Calculated properties

CsAuSe3 (C2/c) was studied in HSE06+SOC, where its undoped Seebeck coefficient along the best-conducting direction at 900 K equals -412 μV K⁻¹, its thermopower S at 900 K (undoped, direction of second-highest electrical conductivity) equals -386 μV K⁻¹ and its thermoelectric power of the undoped crystal along its least conducting principal axis at 900 K equals 0 μV K⁻¹.